{"formula": "bare Ru(0001) surface", "case": "reaction [C6H9]* + RuO4 → [C6H9]O2RuO2* at a full inhibitor layer of 1-hexyne (bound by BuCCH → C6H9* + ½ H2; 6.3 per nm²), less one molecule per cell,, 1.57 nm² of surface per supercell", "xc": "rev-vdW-DF2//r²SCAN+rVV10", "remark": "not checked against measurements; the top may be a constrained point on the way into the layer", "TS energy relative to separated reactants [eV]": -0.36}
{"formula": "bare Cu(111) surface", "case": "reaction Hf(MeCp)2Me2 → C14H19Hf* + H* (by C-H scission; Hf(MeCp)2Me2 = dimethylbis(methylcyclopentadienyl)hafnium) at a full inhibitor layer of butanethiol (bound by BuSH → C4H9S* + ½ H2; 6.1 per nm²), less one molecule per cell,, 1.48 nm² of surface per supercell", "xc": "rev-vdW-DF2//r²SCAN+rVV10", "remark": "not checked against measurements; an unconfirmed saddle", "TS energy relative to separated reactants [eV]": 2.65, "transition-state energy relative to the adsorbed state [eV]": 3.20, "ΔE_TS, inhibited minus uninhibited surface, each at its best site [eV]": 2.11}
{"formula": "amorphous HfO2 with 6.7 OH per nm²", "case": "reaction O-H* + HfCpCl3 → O-HfCl3* + CpH (HfCpCl3 = trichloro(cyclopentadienyl)hafnium) at a full inhibitor layer of acetic acid (bound by AcOH + OH* → C2H3O2* + H2O; 6.7 per nm²), less one molecule per cell,, 1.19 nm² cell", "xc": "HSE06-D3(BJ)//r²SCAN+rVV10", "remark": "not checked against measurements; a lower path may exist; a surface atom is drawn up, over an unknown barrier; an unconfirmed saddle; one patch of a glass that a learned potential made; the top may be a constrained point on the way into the layer", "TS energy relative to separated reactants [eV]": 0.70, "transition-state energy relative to the adsorbed state [eV]": 1.98, "ΔE_TS, inhibited minus uninhibited surface, each at its best site [eV]": 2.01}
{"formula": "α-cristobalite SiO2(101) with 4.9 OCH3 per nm²", "case": "reaction Mo(CO)6 → Mo(CO)5* + CO, 1.63 nm² cell", "xc": "HSE06-D3(BJ)//r²SCAN+rVV10", "remark": "r2SCAN+rVV10 missed its lab check on barriers", "TS energy relative to separated reactants [eV]": 0.89}
{"formula": "bare TiN(100)", "case": "reaction Ru(cymene)(chd) → Ru(cymene)* + chd* (Ru(cymene)(chd) = (1,3-cyclohexadiene)(p-cymene)ruthenium) at a full inhibitor layer of acetic acid (bound by AcOH → C2H3O2* + ½ H2; 5.6 per nm²), less one molecule per cell,, 1.78 nm² cell", "xc": "r²SCAN+rVV10", "remark": "not checked against measurements; from a constrained structure, not a true saddle", "TS energy relative to separated reactants [eV]": 4.30, "transition-state energy relative to the adsorbed state [eV]": 5.40}
{"formula": "bare W(110) surface", "case": "reaction [C4H10O3P]H* + MoF6 → [C4H10O3P]MoF5* + HF at a full inhibitor layer of butylphosphonic acid (bound by BuPO3H2 → PC4H10O3* + ½ H2; 5.4 per nm²), 1.48 nm² of surface per supercell", "xc": "r²SCAN+rVV10", "remark": "not checked against measurements; an unconfirmed saddle; its electronic state is in doubt", "TS energy relative to separated reactants [eV]": -1.03}